First-principles data

hexagonal TaW2N3 (P-6m2); GGA-PBE; ΔH_f -0.40 eV atom⁻¹